Computed values

formula & space group & case & method & remark & peak thermoelectric power factor per relaxation time at 300 K [×10¹⁰ W/(m K² s)] & peak thermoelectric power factor per relaxation time at 600 K [×10¹⁰ W/(m K² s)] & peak thermoelectric power factor per relaxation time at 900 K [×10¹⁰ W/(m K² s)] \\
\hline
orthorhombic La2OTe2 & Ibam, no. 72 & n-type conduction & r2SCAN+SOC & The undoped crystal's own electrons and holes change the coefficient by 10 μV/K or more up to 10¹⁸ per cm³ at 600 K and up to 10¹⁹ at 900 K, and the second set's often at heavier doping and lower temperature too. Those values hang on the gap, and on giving electrons and holes the same relaxation time. r2SCAN usually makes a gap too narrow. HSE06 gives these bands a gap of 0.59 eV & 2.8 & 7.7 & 14 \\